DFT results

r2SCAN+rVV10 gives NiPtAg6Cu8 (Pm) (remark: doubtful: it includes the strain energy of another functional's geometry) an energy of mixing ΔE_mix (reference states: PtAg3Cu4 and NiAg3Cu4, both in space group R3m) of -8.808 meV per atom.